First-principles data

TaSiAs in #129, (100)-oriented surface, 3.5 Å thick by PBE -> ⟨dNN⟩ 2.485 Å, vertical distance between the film's topmost and bottommost nuclei 3.215 Å, shortest interatomic contact 2.353 Å
HfZrTi2N4 in #166, (11-20)-oriented surface, 4.7 Å thick by PBE -> ⟨dNN⟩ 2.098 Å, vertical distance between the film's topmost and bottommost nuclei 3.062 Å, shortest interatomic contact 2.050 Å
LaAgF4 in #166, (11-20)-oriented surface, 8.3 Å thick by PBEsol -> ⟨dNN⟩ 2.327 Å, vertical distance between the film's topmost and bottommost nuclei 6.358 Å, shortest interatomic contact 2.287 Å
α-cristobalite silicon(IV) oxide, (001)-oriented surface, 5.3 Å thick by PBEsol -> ⟨dNN⟩ 1.572 Å, vertical distance between the film's topmost and bottommost nuclei 3.543 Å, shortest interatomic contact 1.528 Å